DFT results

Task: estimate the LDA result for Ga substituting for Si (Ga_Si) in RuOsTiSi (space group F4̄3m) (1 in every 8 substituted) (remark: doubtful: it includes the strain energy of another functional's geometry).
Answer: substitution energy E_sub 1.0 eV